Computed values

Within r2SCAN, Sn at infinite dilution in TiNb2C3 (C2/m, #12) is found to have a ΔH_sol(Sn on C site) of 7.07 eV, a heat of solution of tin on the carbon sublattice at the solubility limit of 7.07 eV and a change in supercell volume on replacing one carbon atom with tin of 19.0 Å3.